Calculated properties

trigonal Ba3Rh2BiO9 (space group #164), neutral Rh-site vacancy, pure-element reservoirs, 30-atom supercell by MACE-MPA-0 (machine-learned potential) => formation energy E_f 2.71 eV
SrNi4O8 (space group R-3m) by DFT (PBEsol) => electronic density of states near the Fermi level (within about 0.4 eV) 0.655 states/eV per atom, spin polarization around the Fermi energy 45.62 %, maximum site-projected spin moment 0.917 μ_B
Fe4Cu2AlGa5 (space group I4/mmm) by DFT (PBEsol) => magnetic moment 0.14 Bohr magnetons per atom
ZrTe3 (space group P21/m), Se substituting for Te (site 3 of 3), 1 in 24 by HSE06+D3(BJ) => electronic density of states near the Fermi level (within about 0.4 eV) 0.219 states/eV per atom
monoclinic Pd3NiGe4 (space group #6), neutral Pd antisite on the Ni site, pure-element reservoirs, 32-atom supercell by DFT (PBEsol) => formation energy E_f -0.33 eV
tetragonal Sr8AsP5 (space group #82) by HSE06 hybrid DFT => electronic density of states near the Fermi level (within about 0.4 eV) 0.730 states/eV per atom
Pd4MgAl3 (space group Im-3m) by PET-OMAD-S (machine-learned potential) => formation energy from the elements -0.86 eV/atom
Mg2TiIn3S8 (space group R-3m), Al substituting for Mg, 1 in 4 by DFT (PBEsol) => electronic density of states near the Fermi level (within about 0.4 eV) 0.285 states/eV per atom, spin polarization around the Fermi energy 61.21 %, total spin magnetic moment of the cell 2.679 μ_B, maximum site-projected spin moment 0.929 μ_B
tetragonal YSc2Zn (space group #99), neutral Sc-site vacancy (4-fold site), pure-element reservoirs, 32-atom supercell by DFT (PBEsol) => formation energy E_f 1.82 eV
trigonal tantalum disilicide (space group #151), Ir atom occupying a Si lattice site, 1 of 18 replaced by HISS => electronic density of states near the Fermi level (within about 0.4 eV) 0.267 states/eV per atom
AgAlSiTeSe3 (space group P1) by DFT (PBEsol) => GH 19.73 GPa, modulus of elasticity (Hill average) 50.18 GPa, Γ-point frequency of the computational cell's topmost phonon branch 401.8 cm^-1, ΔH_mix relative to AgAlSiTe4 (I-4) and AgAlSiSe4 (I-4) 9.106 meV/atom, Poisson's ratio (Voigt–Reuss–Hill average) 0.272, longitudinal sound speed in the polycrystalline material 3.568 km s⁻¹
PuBr3-type neodymium tribromide, ultrathin sheet, thickness of 2 layers by r²SCAN+D3(BJ) (remark: doubtful) => me* 3.60 mₑ
tetragonal CuAuLi8 (space group #88) by OFR2 => electronic density of states near the Fermi level (within about 0.4 eV) 0.367 states/eV per atom
Al4PAsSb2 (space group Amm2) by DFT (PBEsol) => unit-cell parameter a 4.144 Å, unit-cell parameter b 8.285 Å, c-axis length 11.73 Å
monoclinic W2MoS4Te2 (space group #8), ultrathin sheet, thickness of 2 layers by SG4 => theoretical band gap Eg 0.56 eV
tetragonal Ti3RuPd4 (space group #123), Au atom occupying a Pd lattice site (next to 8 Pd, 1 Ru and 5 Ti), 1 of 16 replaced by r²SCAN+SOC => electronic density of states near the Fermi level (within about 0.4 eV) 0.499 states/eV per atom
monoclinic HfZrSe2Te2 (space group #6), ultrathin sheet, thickness of 4 layers by rVV10 => cleavage energy Ecl 0.42 J m-2
PtPd8As2 (space group C2/m), (110) surface, 3.8 Å film by DFT-LDA (remark: doubtful: it includes the strain energy of another functional's geometry) => E_surf 1.80 J m-2
YScAgCu (space group P4mm), neutral Ag-on-Y antisite, 32-atom cell by HSE03 => electronic density of states near the Fermi level (within about 0.4 eV) 0.626 states/eV per atom
Rh3Ni4 (space group I4/mmm) by SevenNet-l3i5 (machine-learned potential) (remark: without LO-TO splitting) => highest Γ-point phonon frequency 291 cm^-1
orthorhombic AgGa2AsS2 (space group #22) by r2SCAN meta-GGA => volume per atom 22.2 Å³ per atom
(010) orthorhombic HfCo6Ga5 surface (space group #65), film 6.1 angstroms in thickness by r2SCAN meta-GGA (remark: doubtful) => WF 4.90 eV
(10-11) rhombohedral Mg4Au2In surface (space group #166), film 4.0 angstroms in thickness by DFT (PBEsol) => WF 3.30 eV
(110) cubic Fr2NaAlCl6 surface (space group #225), film 10.9 angstroms in thickness by DFT (PBEsol) => theoretical band gap Eg 3.70 eV
triclinic Ba2SrIn (space group #1), La atom occupying a Ba lattice site (11-fold site), 1 of 16 replaced by DFT (PBEsol) => ΔE_sub 0.34 eV
PdAl4Si (space group I41/amd), (110) surface, 10.5 Å film by r²SCAN+SOC (remark: doubtful) => electronic density of states near the Fermi level (within about 0.2 eV) 0.322 states/eV per atom
BaZn2AlSn (space group I4mm) by DFT (PBEsol) => K0 53 GPa
orthorhombic In2Ga2P3As (space group #42), Al atom occupying a Ga lattice site, 1 of 8 replaced by PBE0 => theoretical maximum bandgap in the neighbourhood of the Fermi energy 2.155 eV, theoretical highest occupied to lowest unoccupied eigenvalue gap 2.155 eV
IrRh2, slab model of the (001) surface, ≈11 Å thick, Ir → Cu substitution at the outermost Ir sites by HSE06 hybrid DFT => electronic density of states near the Fermi level (within about 0.2 eV) 0.897 states/eV per atom
Ta5Nb3W8 (space group Cmm2) by DFT (PBEsol) => formation energy from the elements -0.06 eV/atom
rhombohedral HfZn3Al3 (space group #166) by DFT (PBEsol) => C33 154.4 GPa, C44 40.64 GPa, Γ-point frequency of the computational cell's topmost phonon branch 362.6 cm^-1, Poisson's ratio (Voigt–Reuss–Hill average) 0.245, longitudinal sound speed in the polycrystalline material 5.129 km s⁻¹, vt (polycrystal) 2.979 km s⁻¹
S (space group P32), Pt substituting for S (site 1 of 2), 1 in 27 by DFT-LDA (remark: doubtful: it includes the strain energy of another functional's geometry) => ΔE_sub 0.58 eV